crystal	case	method	remark	reaction barrier measured from the adsorbed initial state [eV]	saddle-point energy relative to the separated-reactant asymptote [eV]	back-reaction barrier [eV]	overall Ea (max. rise from any state to a later state) [eV]
OH-terminated amorphous SiO₂ (4.1 OH nm⁻²)	etch step (*O)3SiF + CHF3(g) → (*O)2SiF2 + *OCHF2 (CHF3 breaking the Si-O back bond), fourfold-coordinated Si, initially 1.58 Å from F and 1.60/1.61/1.63 Å from its O neighbors, 1.63 Å bond dissociates, 1.45 nm² simulation cell	HSE06-D3(BJ)//r2SCAN+rVV10 with a ωB97M-V cluster correction	r2SCAN+rVV10 missed its lab check on barriers; one patch of a glass that a learned potential made; one site of one small amorphous model; the reference surface relaxed to a lower form; the saddle may be that of another motion; the surface is metastable, as it has a lower form	2.39	2.08	3.43	2.39
dimerized Si(100)-(2×1) with one terminal Si-Cl bond per dimer atom	etch step Cl2(g) → Cl (on the site's neighbour Si) + Cl (on the site's own Si), with the surface's Si-Si parted (the first reaction of Cl2 near the Si-O back bond of (*O)(*Si)(*SiCl)SiCl; O inserted in one of its back bonds), cell area 1.18 nm²	r2SCAN+rVV10	this method missed its lab check on barriers; another bond may react more easily	0.58	0.37	2.74	0.58